Calculated properties

We ran DFT-r2SCAN on Pt1 Sn1 Zr6 (Pm-3) and found that its bulk modulus B0 is 119 GPa. When Al1 Cr6 P1 (Pm-3) is calculated with MS1, the heat of formation is -0.01 eV atom⁻¹.